DFT (r2SCAN) predicts that Al-doped Σ5 (310)[001] symmetric tilt grain boundary of bcc W (most stable interstitial site, one solute atom per 0.79 nm²) (remark: this method missed its lab check) has an impurity segregation energy with respect to the substitutional position in bulk W (negative = attractive) of 0.84 eV.